HISS predicts that the (101) surface of Nb4CrSi3 (I4/mcm) (10.9 Å film) (remark: doubtful: it includes the strain energy of another functional's geometry) has a surface energy of 2.66 J/m².
DFT (r2SCAN) gives a (11-20)-oriented surface of trigonal Sr<sub>2</sub>CaAg<sub>3</sub> (P-3m1) (8.0 Å thick layer) a surface energy of 0.57 J/m².
DFT-PBEsol predicts that a (11-20)-oriented surface of trigonal NaCuBrI (P3m1) (6.5 Å thick layer) has a surface energy of 0.07 J/m².
N12 predicts that a (100)-oriented surface of tetragonal MgGa<sub>2</sub>SiN<sub>4</sub> (I-42m) (9.1 Å thick layer) (remark: doubtful: it includes the strain energy of another functional's geometry) has a surface energy of 3.26 J/m².
r2SCAN+SOC gives a (010)-oriented surface of monoclinic In<sub>2</sub>B<sub>2</sub>As<sub>3</sub>Sb (Cm) (9.3 Å thick layer) (remark: doubtful: it includes the strain energy of another functional's geometry) a surface energy of 0.29 J/m².
DFT-PBEsol gives the (10-10) surface of SrAu2AgAl2 (P-3m1) (11.5 Å film) a surface energy of 1.34 J/m².
DFT (r2SCAN) gives a (110)-oriented surface of tetragonal Ta<sub>5</sub>Rh<sub>4</sub>Pd (P4/mmm) (8.0 Å thick layer) a surface energy of 2.73 J/m².
r2SCAN+SOC gives a (100)-oriented surface of tetragonal SrPtCuAs<sub>2</sub> (P4/nmm) (8.7 Å thick layer) (remark: doubtful: it includes the strain energy of another functional's geometry) a surface energy of 0.80 J/m².